* diamond (C), O at a substitutional site paired with N at a substitutional site, defect charge 0, Cs point symmetry: PBEsol at r2SCAN's lattice ⟨d(O–C)⟩ over 2 C neighbors of the defect O 1.407 angstrom, ⟨d(N–C)⟩ over 3 C neighbors of the defect N 1.448 angstrom